{"formula": "Hf3ScTi4Sb4", "sg": "I4mm, #107", "xc": "MACE-MPA-0 (machine-learned potential)", "VRH shear modulus G [GPa]": 36.93, "isotropic Young's modulus in the Voigt–Reuss–Hill (VRH) scheme [GPa]": 100.2, "C11 [GPa]": 223.6, "C12 [GPa]": 2.76, "C13 [GPa]": 100.5, "C33 [GPa]": 229.6}
{"formula": "TiRuCu4", "sg": "F-43m, #216", "xc": "PET-MAD-S 1.6 (machine-learned potential)", "VRH shear modulus G [GPa]": 85.82, "isotropic Young's modulus in the Voigt–Reuss–Hill (VRH) scheme [GPa]": 220.5, "C11 [GPa]": 298.8, "C12 [GPa]": 106.9, "C44 [GPa]": 79.64, "Poisson's ratio (Voigt–Reuss–Hill average)": 0.285}
{"formula": "PdAuIn", "sg": "Imma, #74", "xc": "PET-OMat-S (machine-learned potential)", "VRH shear modulus G [GPa]": 35.57, "isotropic Young's modulus in the Voigt–Reuss–Hill (VRH) scheme [GPa]": 94.24, "Poisson's ratio (Voigt–Reuss–Hill average)": 0.325, "polycrystalline longitudinal sound velocity [km/s]": 3.563, "polycrystalline shear wave velocity [km/s]": 1.816, "elastic-constant Debye temperature T_D [K]": 218.0}
{"formula": "NaAgTe", "sg": "P4/nmm", "xc": "PET-OMAD-S (machine-learned potential)", "VRH shear modulus G [GPa]": 11.84, "isotropic Young's modulus in the Voigt–Reuss–Hill (VRH) scheme [GPa]": 31.35, "C11 [GPa]": 57.06, "C12 [GPa]": 7.79, "C13 [GPa]": 22.98, "C33 [GPa]": 46.37}